rev-vdW-DF2 gives solid Mo(iPr-amd)(C3H7N)Cl3 (C3H7N has SMILES CC(C)[N-2]) (ordered model of a disordered molecular solid, space group P21/c, 8 formula units in the primitive cell, assumed isostructural with the tungsten analog) an average Mo-Cl bond distance of 2.389 Å, an average Mo-N bond distance of 2.010 Å, a minimum intermolecular Cl–H distance of 2.54 Å, a minimum intermolecular C–H distance of 2.57 Å and a shortest intermolecular d(H···H) of 2.17 Å.